DFT results

Within DFT (r2SCAN), an O vacancy near the SiO₂/4H-SiC interface on the polar basal-plane faces (3.5 Å into the amorphous SiO2 from interface 1, the Si face, (0001), of 4H-SiC against SiO2, total charge 0, reaction: Si-Si + a free H atom → Si• + H-Si, or a bridge of H) (remark: one path at one site in one model; the start is hardly a minimum; the reactants have a lower arrangement; not checked against measurements) is found to have an initial-state energy relative to the neutral site and a free H atom of 0.23 eV.